Computed values

The reaction O-H* + O-AlMeCl* → (O)2AlCl* + CH4 (later ligand exchange; following O-H* + AlMe2Cl → O-AlMeCl* + CH4; the grafted Al is bonded to one O and one OH of the surface) on amorphous InGaZnO₄ surface with an OH density of 6.9 nm⁻² (1.16 nm² simulation cell) was studied in r2SCAN+rVV10 (remark: one patch of a glass that a learned potential made), where its Bader charge on the reacting H atom in the transition state equals 0.42 e, its Bader charge on the reacting O atom in the transition state equals -1.43 e, its Bader charge on the reacting Al atom in the transition state equals 2.52 e and its Bader charge on the reacting C atom in the transition state equals -0.61 e.

Substitutional Mn on the Si site in 4H-silicon carbide (substitutional site 2a, coordination number 4 with C ligands, mean bond length at the site 1.88 Å) was studied in DD-RSH-CAM (remark: this method missed its lab check), where its most positive stable charge state equals 1 e and its lowest stable charge state equals -2 e.

Within RPBE//rev-vdW-DF2, the reaction Mo((CH3)3CN)2(N(CH3)2)2(NH2)* + H* → Mo((CH3)3CN)2(N(CH3)2)(NH2)* + HN(CH3)2* on Mo/N-terminated β-Mo2N(001) is found to have a ΔE‡ from the separately adsorbed reactants of 1.04 eV.

Within rev-vdW-DF2 on r2SCAN+rVV10 geometries, one H2 molecule in amorphous TiSi2O6 (at one cell's lowest site, centred 3.09 Å from the nearest atom of the undisturbed glass, closest contact H to O 2.90 Å) (remark: not checked against measurements; a learned potential made the glass) is found to have a solution energy E_sol (gas-phase reference, negative = bound) of -0.15 eV.

Al at the Σ5 CSL twist boundary on the (001) plane of fcc Rh (on Rh sites, solute coverage 1.38 atoms/nm²) was studied in LAK + Landauer transport (remark: the same calculation in r2SCAN missed its lab check on pure metals' clean boundaries; may not be converged), where its excess specific resistance relative to the clean boundary equals 0.045 fΩ m², its Sharvin-corrected specific resistance equals 0.420 fΩ m², its ⟨R⟩, average electron reflection probability equals 50.2 % and its Landauer–Büttiker conductance per unit area equals 1.195 ×10¹⁵ S/m².

Within r2SCAN molecular dynamics, the recoil ejection of GeH2 from the surface of Si0.5Ge0.5(100)-(2×1), with one H on each dimer atom, then modified (added HF: 0.8 per nm²) (kick along the outward normal to the group GeH2 as a whole, which has 1 Ge-Si and 1 Ge-Ge bonds to the surface and whose Ge lies 1.38 Å below the highest atom, 1.22 nm² cell at 0 K) (remark: not checked against measurements) is found to have a threshold recoil energy E_th of 5.25 eV and a threshold recoil energy as a multiple of the removal energy without relaxation of 1.21.

A complex of an O-site vacancy and an O-site vacancy in wurtzite beryllium oxide [P6₃mc, no. 186] (ground-state structure at each charge state q) was studied in DD-r2SCAN (remark: not checked against measurements), where its (0/+1) CTL above the VBM equals 5.40 eV, its pressure coefficient of the (+1/0) transition level relative to the valence band maximum equals -20 meV/GPa and its pressure coefficient of E_C − ε(+1/0) equals 71 meV/GPa.

perovskite CaTiO3 with 1 Al for Ti and 1 Nb for Ti in 8 formula units (lowest arrangement found, stress-free, space group P-1) was studied in r2SCAN+rVV10 (remark: not checked against measurements), where its mean distance between niobium and its coordinating neighbours equals 1.975 Å, its d_min of Nb bonds equals 1.974 Å, its effective coordination number of Nb equals 6, its largest niobium shift from the ideal position equals 0.00 Å and its largest oxygen shift from the ideal position equals 0.53 Å.

a MoSe₂/WSe₂/MoSe₂ trilayer with AbA CaC AbA stacking (anion positions in capital letters, lowest plane first, strained to remove the lattice mismatch) was studied in LDA (remark: not checked against measurements), where its theoretical E_g equals 1.00 eV.

Within HSE06 on r2SCAN geometries, an O atom (bonded to 3 In and 1 Zn; 3.68 Å from the defect) at an O vacancy holding one H (charge +1; as H on metal; the missing O was bonded to 1 In, 2 Ga and 1 Zn; nearest metals Ga at 1.8 Å, Zn at 2.0 Å, Ga at 2.3 Å, In at 2.6 Å and In at 3.3 Å) in a-In–Ga–Zn–O with cation ratio In:Ga:Zn = 2:1:3 (remark: such values missed their lab check; a learned potential made the glass) is found to have a NQCC C_Q for ¹⁷O of 3.05 MHz.

Within harmonic transition-state theory on RPBE//rev-vdW-DF2, CCHCHC* → CHCHC* + C* on the Si-terminated C49-TiSi₂(021) surface (a < c < b) is found to have a log10(k_f/s⁻¹) at 200 °C of -1.3, a log10(k_f/s⁻¹) at 300 °C of 1.2, a log10(k_f/s⁻¹) at 400 °C of 3.0 and a 300 °C reverse rate constant per site at unit coverages, log10(k/s⁻¹) of -1.5.

Within RPBE ΔSCF on r2SCAN+rVV10 geometries, a C atom (bonded to 3 H and O) of intact adsorbed MeOH on bare TiN(100) (coverage 0.86 per nm²) (remark: not checked against measurements) is found to have a core-level C 1s binding-energy shift (relative to C bonded to 3 H and O in gaseous MeOH, after adding the adsorbate-free surface's work function) of -2.12 eV.

An O atom (bonded to 3 Al at 1.75 to 1.80 Å; 5.2 Å into the amorphous Al2O3 from the interface) in a stack of Al2O3 on In0.5Ga0.5As(110) was studied in HSE06 ΔSCF (remark: atoms' shifts narrowly missed their lab check; one small model of the interface; the alloy is an ordered stand-in), where its O 1s XPS peak shift towards higher binding energy from the average position inside the amorphous Al₂O₃ equals -0.69 eV.

A surface Ru atom (bonded to 9 Ru, and to 2 O of the adsorbate; 0.1 Å above the adsorbate-free surface's top heavy atom; one of 2 alike) beside reacted O3 (split into 3 × O (on Ru)) on clean Ru(0001) (adsorbate coverage of 0.99 per nm²) was studied in r2SCAN on r2SCAN+rVV10 geometries (remark: other products may be lower), where its Bader atomic charge q(Ru) in the electronic ground state equals 0.43 e and its net Bader charge of the core-ionized ruthenium atom, core-hole charge included equals 0.11 e.

Pd on Au's site at the intrinsic stacking fault on (111) in Au [Fm-3m] (relative to its site in the bulk) was studied in RPBE on rescaled r2SCAN geometries (VASP) (remark: not checked against measurements), where its site energy at 1.2 Å from the fault center (hexagonal stacking) equals 0.048 eV, its segregation energy in a cubic-stacked layer 3.6 Å from the fault centre equals 0.020 eV and its segregation energy in a cubic-stacked layer 6.0 Å from the fault centre equals 0.004 eV.

Within r2SCAN+rVV10//rev-vdW-DF2, the surface step MoO(CH₃)F₃* + H* → MoOF₃* + CH₄* on the (110) face of molybdenum (remark: this method puts whole depositions too far uphill) is found to have a Δ_rE for separately adsorbed species of 0.28 eV.

breakup of surface-bound O₂ into 2 adsorbed O on TaSi₂(101̄2) terminated by Si was studied in rev-vdW-DF2 (remark: this method missed its lab check; it probably has a faster way to split; no saddle, as the path falls straight to the products; a reactant or product has no intact minimum), where its apparent activation energy along the proposed path, relative to the reactant in the gas phase equals -2.86 eV.

Within r2SCAN+rVV10, initially bare CoSi2(111), ending in a Si-Co-Si trilayer, after adsorbing 0.9 H per nm² (in-plane supercell area: 1.10 nm2) is found to have a mean Bader charge before modification of surface Si bonded to 1 H of the added atoms of 0.41 e, a post-modification mean Bader charge of surface Si bound to 1 added H of 0.78 e, a ⟨d(Si–Co)⟩ of the intact back bonds before modification for surface Si bonded to 1 of the added H atoms of 2.264 Å and an average backbond length to Co after the modification for surface Si bound to 1 of the added H (intact backbonds only) of 2.250 Å.

Within r2SCAN+rVV10, AlMeCl2 adsorbed on bare Co(0001) (coverage 1.19 per nm², reacted: split into AlCH3 (on Co) and 2 × Cl (on Co), 2 Al-Cl bonds opened) is found to have a ΔE_c,nl on adsorption (nonlocal dispersion term) of -0.56 eV.

Within RPBE//rev-vdW-DF2, CHNH₂(ads) → CNH₂(ads) + H(ads) on Si-terminated PtSi(011) (axes b < a < c) (remark: not checked against measurements; the surface itself rearranges) is found to have a Δ_rE for separately adsorbed species of 0.39 eV.

COH adsorbed on the Si-terminated NbSi₂(101̄2) surface was studied in RPBE//rev-vdW-DF2 (remark: the same calculation in rev-vdW-DF2 missed its lab check), where its ΔE_form with CH₄, H₂O and H₂ gases as the energy reference equals 2.43 eV.

Within r2SCAN+rVV10, TaF5 adsorbed on bare Si(100), with buckled dimers (p(2×2)) (coverage 0.85 per nm², intact) (remark: this method missed its lab check; partly dissociated, with a bond stretched by over 18%; counts from the monomer, though the vapour can be largely dimers) is found to have a ΔE_ads (negative means binding) of -1.80 eV.

P2* on mixed Ru/Si-terminated RuSi(110) (CsCl structure) was studied in RPBE//rev-vdW-DF2 (remark: the same calculation in rev-vdW-DF2 missed its lab check), where its formation energy relative to PH₃(g) and H₂(g) equals -0.91 eV.

Within r²SCAN, the Al adatom on a D0_22-structured Al₃V(101) slab terminated by Al atoms (most stable termination, unreconstructed) (remark: not checked against measurements; uses lower magnetic states in which it wasn't relaxed; this ideal face wouldn't be stable in equilibrium) is found to have a hTST prefactor for jumps across [010] of 68 THz and a ν_imag at the saddle point (magnitude), across [010] of 3.2 THz.